MgHfZr in P-3m1 was studied in r2SCAN, where its density equals 7.08 g/cm³, its cohesive energy equals 4.56 eV/atom and its states at Fermi level equals 0.69 per eV per atom.